Calculated properties

## amorphous TiO₂ with 4.1 OH nm⁻² after the reaction O-H* + MoOF₄ → O-MoOF₃* + HF, reaction MoOF3* + H2 → MoHOF2* + HF, A = 1.46 nm² per cell
r²SCAN+rVV10 results
remark: one patch of a glass that a learned potential made
Bader charge of the reacting Ti atom at the transition state: 2.36 e
Bader charge of the reacting Mo atom at the transition state: 2.76 e
Bader charge of the reacting F atom at the transition state: -0.72 e

## clean (100) surface of TiN, reaction Mo(NtBu)2(NMe2)2 → Mo(NtBu)2(NMe2)* + NMe2* (Mo(NtBu)2(NMe2)2 = bis(tert-butylimido)bis(dimethylamido)molybdenum) at a full inhibitor layer of ethanol (bound by EtOH → C2H5O* + ½ H2; 6.7 per nm²), less one molecule per cell,, A = 1.78 nm² per cell
r²SCAN+rVV10 results
Bader charge of the reacting Ti atom at the transition state: 1.97 e
Bader charge of the reacting Mo atom at the transition state: 2.09 e
Bader charge of the reacting N atom at the transition state: -1.14 e